Formula	Case	Functional	Largest spin moment on one atom [μB]
MnFeP₂Se₆	sheet	DFT-PBE	4.130